Computed values

* the gas-phase oxidative addition RhCl(PF3) + H2S → RhH(SH)Cl(PF3): ωB97X-D3(BJ) S–H distance in the product (broken bond) 2.67 angstrom, S–H Mayer bond order in the product (broken bond) 0.03, r(Rh–S) for the bond formed in the product 2.28 angstrom, Mayer bond order of the new Rh-S bond in the product 1.00, r(Rh–H) for the bond formed in the product 1.50 angstrom, Mayer bond order of the new Rh-H bond in the product 0.91